{"formula": "α-Al2O3", "sg": "No. 167", "case": "Al interstitial (Al_{i}), net spin moment: 1 μB for charge 0, 0 μB for charge -1, metastable defect configuration for charge 0", "xc": "r2SCAN meta-GGA", "remark": "such barriers missed their lab check, and real ones can be far lower", "Eb,n (classical, CC diagram, q = 0 before capture) [eV]": 0.10, "Marcus-theory energy barrier to electron capture, initial charge 0 [eV]": 0.08}
{"formula": "AlN(10-10) surface with each top-layer Al capped by one NH2 and each top-layer N by one H", "case": "band of the Hf-N stretch of N bonded to two C and Hf (mixed with the rock of CH3 bonded to N; 2 modes per cell) at the reacting site after the step N-H* + Hf(NMe2)4 → N-Hf(NMe2)3* + HNMe2, simulation cell of 0.9 nm²", "xc": "GGA-PBEsol", "remark": "not checked against measurements; the product may have lower forms", "IR intensity per cell from the dynamic dipole normal to the surface [km/mol]": 6.2}
{"formula": "vacant Ga site near the interface of pseudomorphic Al0.5Ga0.5N on GaN(0001)", "case": "GaN side of interface 1, the Ga-face (0001) of GaN facing Al0.5Ga0.5N, 1.0 Å in, 4 N neighbours", "xc": "HISS", "remark": "one site in one model; the same calculation in HSE06 missed its lab check", "Hubbard U of the defect level, U_eff, with q = -1 as the middle charge state [eV]": 0.50, "Hubbard U of the defect level, U_eff, with q = -2 as the middle charge state [eV]": 0.42}
{"formula": "WBr4–Br bond-breaking step WBr5* → WBr4* + Br* on Si-terminated t-WSi2(112) with 4.8 CH3 nm⁻² preadsorbed", "case": "A = 1.24 nm²", "xc": "RPBE//rev-vdW-DF2", "remark": "the surface itself rearranges; the layer rearranges into a higher form than its reference, and a lower one may exist; any barrier to entering the layer is left out", "transition-state level on the energy profile, with the gas-phase reactant as zero [eV]": 2.79}
{"formula": "the reaction Al(CH3)ClF* → AlClF* + CH3* on Al-terminated D023-ZrAl3(110)", "xc": "rev-vdW-DF2", "remark": "this method puts whole depositions too far uphill", "reaction energy for separately adsorbed reactants and products [eV]": 0.40}
{"formula": "cubic AuAl2", "sg": "No. 225", "case": "fluorite, sheared on the (001) plane in the [110] direction, all other stresses relaxed to zero", "xc": "r2SCAN meta-GGA", "elastic strain energy per atom at a shear strain of 1.4% [meV per atom]": 0.6, "elastic strain energy per atom at a shear strain of 3.5% [meV per atom]": 3.6, "elastic strain energy per atom at a shear strain of 7% [meV per atom]": 14.8, "elastic strain energy per atom at a shear strain of 10.5% [meV per atom]": 34.2}
{"formula": "LaF3(0001)", "case": "ligand transfer F* + Al(C2H5)3 → C2H5* + AlF(C2H5)2, which hands C2H5 to a top La atom (originally bonded to 9 F), cell area 1.33 nm²", "xc": "HSE06-D3(BJ)//r2SCAN+rVV10", "remark": "not checked against measurements", "ΔE_ads before reaction (negative if bound) [eV]": -1.78, "net reaction energy including product desorption, relative to the separated reactants [eV]": 0.81, "energy of reaction from the isolated reactants to the adsorbed products, without desorption [eV]": -0.58, "ΔE_des of the gaseous product [eV]": 1.40}
{"formula": "clean InP(001)-2×4 with mixed dimers", "case": "reaction Bi(CH3)3(g) → Bi(CH3)2* + CH3* (dissociative adsorption; Bi(CH3)2 goes to the In atom and CH3 to the P atom) at the two atoms of one dimer (bare In and bare P), 2.77 nm² cell", "xc": "r2SCAN+rVV10", "remark": "its k-points omit Γ, so the gap may be too wide", "E_HOMO − E_vac of the slab before the reaction step [eV]": -4.67, "vacuum-referenced LUMO level of the slab prior to the reaction [eV]": -3.30}
{"formula": "Si(001) 2×1 surface without co-adsorbates", "case": "reaction I* + H* → HI(g) (recombinative desorption) at facing atoms of two dimer rows (Si-I and Ge-H), surface supercell of 2.36 nm²", "xc": "r2SCAN+rVV10", "remark": "a state with two lone dangling bonds may have a lower, spin-polarized form", "zero-point energy correction to the reaction energy to the separated products [eV]": -0.10}
{"formula": "TiN(100) (clean surface)", "case": "surface Ti atom (bonded to 5 N, and to N of the adsorbate; 0.2 Å above the adsorbate-free surface's top heavy atom) beside the adsorbed product of the step SiH2(NHtBu)2 → SiH2(NHtBu)* + NHtBu*, surface coverage 0.86 nm⁻²", "xc": "RPBE ΔSCF on r2SCAN+rVV10 geometries", "remark": "its lab check passed, but had no case like this; the program warned about the relaxation's electronic state; the product may have lower forms", "EB(Ti 2p3/2) − EB(substrate Ti 2p3/2) [eV]": 0.45}
{"formula": "bare bixbyite In2O3(111)", "case": "surface O atom (bonded to 3 In, and to Zr of the adsorbate; 0.2 Å below the adsorbate-free surface's top heavy atom; one of 3 alike) beside reacted ZrCl4 (split into Cl3Zr (on In and O) and Cl (on In)), coverage 0.56 per nm²", "xc": "r2SCAN on r2SCAN+rVV10 geometries", "remark": "other products may be lower", "ground-state partial charge on O from Bader analysis [e]": -1.28, "Bader charge on O in the core-hole state, including the charge of the hole [e]": -0.82, "initial-state O 1s CLS range over like atoms (max − min) [eV]": 0.19}
{"formula": "monoclinic HfO2", "sg": "No. 14", "case": "Fe interstitial (Fe_{i}), most stable geometry for each charge state", "xc": "r2SCAN meta-GGA", "remark": "the supercell may bias an open shell's anisotropy; not checked against measurements", "change in formation energy per unit tensile biaxial strain in the (001) plane for charge state +3 with the Fermi level at the valence band maximum [meV/%]": -139, "strain derivative of the defect formation energy under uniaxial tension along [100], charge state +3, Fermi level at the VBM [meV/%]": 5}